DFT results

tetragonal AlInS2 (#140) by r2SCAN+rVV10 => calculated band gap 0.0 eV
spinel MnFe2O4 (Fd-3m), transition: Curie by r2SCAN+U fit to orders => Curie-Weiss temperature by the fit to orders -810 K, magnon bandwidth by the fit to orders 101 meV, spin-wave stiffness by the fit to orders 363 meV Å² [measured: Curie-Weiss temperature = 580 K (spinel, polycrystal, magnetic susceptibility)]
ThMnCoP2 (I4/mmm) by r2SCAN => volume 16 Å³/atom
Rh2P (Fm-3m) by r2SCAN => density 9.42 g/cm³, energy above competing phases -214 meV/atom, cohesive energy 5.60 eV/atom, states at Fermi level 0.30 per eV per atom [measured: density = 9.367 g/cm³ (x-ray)]